Task: estimate the r2SCAN+rVV10 result for the α-W(110)/YCuO2(10-10) interface (remark: this method failed a lab check: work of separation).
Answer: work of separation 1.76 J m⁻²

Q: What does r2SCAN+rVV10 with HSE06 band edges give for Pd(100)/cubic BN(110) (remark: this method failed a lab check: a barrier's change between two metals on one substrate)?
A: The Ec − EF at the interface is 3.19 eV and the EF − Ev at the interface is 2.60 eV.

Task: estimate the r2SCAN+rVV10 result for the AlInP2(100) [zincblende (110)]/cubic BN(110) interface.
Answer: work of separation 0.594 J m⁻², shortest interatomic distance across the interface 1.87 Å and potential step due to the interface dipole -0.101 eV

Task: estimate the r2SCAN meta-GGA result for La6In2C (Fm-3m).
Answer: formation enthalpy -0.46 eV atom⁻¹

Task: estimate the r2SCAN with HSE06 band edges result for an Er5Si3 contact to Ge(111) (remark: 4f levels left out).
Answer: Ec − EF at the interface 0.473 eV and EF − Ev at the interface 0.180 eV

Q: What does r2SCAN+rVV10 with HSE06 band edges give for R-3m SrZrN2(10-14) on Fm-3m Cs2PtCl6(110)?
A: The valence band offset ΔEv (positive if lower in Cs2PtCl6) is 1.64 eV and the conduction band offset ΔEc (positive if lower in Cs2PtCl6) is -0.372 eV.

Task: estimate the r2SCAN+rVV10 result for the LaCuOS(101)/Mg2Sn(111) interface.
Answer: work of separation 0.848 J m⁻², shortest interatomic distance across the interface 1.98 Å and potential step due to the interface dipole 0.127 eV

Q: What does r2SCAN+rVV10 with HSE06 band edges give for WSe2/WSTe bilayer?
A: The conduction band offset ΔEc (positive if lower in WSTe) is -0.498 eV.

Task: estimate the r2SCAN+rVV10 result for the Mg(0001)/RuGa2(001) interface (remark: this method failed a lab check: work of separation).
Answer: work of separation 2.01 J m⁻²

Task: estimate the r2SCAN+rVV10 with HSE06 band edges result for BeSiN2(010)/CuGaSe2(101).
Answer: valence band offset ΔEv (positive if lower in CuGaSe2) -1.72 eV and conduction band offset ΔEc (positive if lower in CuGaSe2) 3.42 eV

Q: What does r2SCAN+rVV10 give for the Sn(110)/ZrSi(111) interface?
A: The work of separation is 1.77 J m⁻², the shortest interatomic distance across the interface is 2.85 Å and the Φ(Sn) − Φ(ZrSi) is 0.353 eV.

Task: estimate the r2SCAN meta-GGA result for TaCo4Al3 (I4/mmm).
Answer: in-plane strain for the best match to the MgO(001) substrate without symmetry breaking 2.6 %, area of the smallest interface cell matching the MgO(001) substrate to within 2% 150 Å², ε_misfit for the best simple lattice match to MgO(001) without symmetry breaking 2.6 % and misfit strain for the best simple lattice match to MgO(001) 2.6 %

Task: estimate the r2SCAN+rVV10 result for the ScAlN2(100) [wurtzite (11-20)]/BiNbO4(010) interface.
Answer: work of separation 1.58 J m⁻², shortest interatomic distance across the interface 2.16 Å and potential step due to the interface dipole -0.112 eV

Q: What does r2SCAN+rVV10 give for Pm-3m KMnF3(100) on P4/nmm AcOCl(001)?
A: The work of separation is 0.465 J m⁻², the shortest interatomic distance across the interface is 2.43 Å and the potential step due to the interface dipole is -1.61 eV.

Task: estimate the r2SCAN+rVV10 with HSE06 band edges result for KI(100)/AlF3(01-12).
Answer: valence band offset ΔEv (positive if lower in AlF3) 5.35 eV and conduction band offset ΔEc (positive if lower in AlF3) -0.690 eV

Q: What does r2SCAN meta-GGA give for ordered W0.875Mo0.125 (Im-3m, cubic)?
A: The shear modulus is 154 GPa and the Young's modulus E is 397 GPa.

Q: What does r2SCAN+rVV10 with HSE06 band edges give for PdCoO2(0001)/Si(111) (remark: this method failed a lab check: a barrier's change between two metals on one substrate)?
A: The Ec − EF at the interface is 0.427 eV and the EF − Ev at the interface is 0.689 eV.

Q: What does r2SCAN+rVV10 with HSE06 band edges give for HfSeS/ZrSe2 bilayer?
A: The conduction band offset ΔEc (positive if lower in ZrSe2) is 0.180 eV.

Task: estimate the r2SCAN meta-GGA result for Cd4OS3 (I-42m, tetragonal).
Answer: compression modulus 70 GPa

Q: What does r2SCAN+rVV10 give for the InGaO3(11-20)/BaZrO3(100) interface?
A: The work of separation is 1.92 J m⁻², the shortest interatomic distance across the interface is 2.08 Å and the potential step due to the interface dipole is 2.87 eV.

Task: estimate the r2SCAN+rVV10 result for R-3c Zr3O(11-23) on F-43m InP(110).
Answer: shortest interatomic distance across the interface 2.47 Å and potential step due to the interface dipole -1.06 eV

Task: estimate the r2SCAN+rVV10 result for the Mo(111)–1L ZrS3 interface (remark: the sheet didn't stay whole).
Answer: unrelaxed work of adhesion 5.25 J m⁻², monolayer–substrate separation 1.47 Å, contact work function 4.08 eV and VL shift on addition of the two-dimensional layer 0.616 eV

Task: estimate the r2SCAN+rVV10 result for the BaSiO3(001)/LaCuO2(11-20) interface.
Answer: work of separation 0.734 J m⁻², shortest interatomic distance across the interface 2.53 Å and potential step due to the interface dipole -0.449 eV

Q: What does r2SCAN+rVV10 with HSE06 band edges give for Ni(111)/NiO(100) (remark: this method failed a lab check: a barrier's change between two metals on one substrate)?
A: The Ec − EF at the interface is 2.46 eV and the EF − Ev at the interface is 2.16 eV.